{"formula": "amorphous hafnium tantalum niobium zirconium oxide (Ta/(Hf+Ta+Nb+Zr) = 0.29, Nb/(Hf+Ta+Nb+Zr) = 0.16, Zr/(Hf+Ta+Nb+Zr) = 0.15)", "xc": "DFT-r2SCAN", "remark": "a learned potential made the glass", "static dielectric constant": 19.7}
{"formula": "amorphous GeS (atomic ratio Ge:S = 30:70)", "xc": "a learned potential", "ρ_mass [g/cc]": 2.353, "number density n [atoms/nm³]": 32.03, "average CN": 2.61}
{"formula": "amorphous B–C (32 at.% B and 68 at.% C, 2.207 g/cm3)", "xc": "r2SCAN+rVV10", "remark": "a learned potential made the glass", "Young's modulus [GPa]": 268, "mean coordination number (MCN)": 3.50, "avg. bond length [Å]": 1.549, "formation energy E_f [eV atom⁻¹]": 0.466, "P [GPa]": -2.1}
{"formula": "amorphous Sb39Ge7Te54", "xc": "r2SCAN with HSE06's shift", "remark": "a learned potential made the glass; this method failed a lab check: Tauc gap, between like materials", "calculated band gap energy by the Tauc method [eV]": 0.666}
{"formula": "amorphous AlSiYBON (17.5 at.% Al, 14.8 at.% Si, 4.7 at.% Y, 1.9 at.% B, 52 at.% O and 9.2 at.% N)", "xc": "DFT-r2SCAN", "remark": "a learned potential made the glass", "static dielectric constant": 7.88}
{"formula": "amorphous Sb24Ge13.5Se36.9S25.6", "xc": "r2SCAN+D3", "remark": "a learned potential made the glass", "energy of formation [eV atom⁻¹]": -0.220}
{"formula": "amorphous B–C–N (5 at.% B, 90 at.% C and 5 at.% N, 3.127 g/cm3)", "xc": "r2SCAN+rVV10", "remark": "a learned potential made the glass", "Young's modulus [GPa]": 689, "mean coordination number (MCN)": 3.66, "avg. bond length [Å]": 1.520, "formation energy E_f [eV atom⁻¹]": 0.557, "P [GPa]": 12}
{"formula": "amorphous hafnium lutetium silicon oxide (Lu/(Hf+Lu+Si) = 0.16, Si/(Hf+Lu+Si) = 0.11)", "xc": "DFT-r2SCAN", "remark": "a learned potential made the glass", "static dielectric constant": 15.7}
{"formula": "amorphous titanium lead oxide (Pb/(Ti+Pb) = 0.39)", "xc": "r2SCAN with HSE06's shift", "remark": "a learned potential made the glass", "calculated band gap energy by the Tauc method [eV]": 3.67, "n at 633 nm": 2.356}
{"formula": "amorphous Hf66Ti19Zr15 oxide", "xc": "r2SCAN+rVV10", "remark": "a learned potential made the glass", "mass density ρ_m [g/cc]": 7.928, "Young's modulus [GPa]": 145, "mean coordination of the cations": 6.28, "avg. bond length [Å]": 2.081, "formation energy E_f [eV atom⁻¹]": -3.64}
{"formula": "amorphous Ti62Bi38 oxide", "xc": "r2SCAN with HSE06's shift", "remark": "a learned potential made the glass", "calculated band gap energy by the Tauc method [eV]": 3.73, "n at 633 nm": 2.424}
{"formula": "amorphous Ga–Ge–Si–S (15 at.% Ga, 25 at.% Ge, 20 at.% Si and 40 at.% S)", "xc": "a learned potential", "ρ_mass [g/cc]": 3.268, "number density n [atoms/nm³]": 41.83, "average CN": 3.285}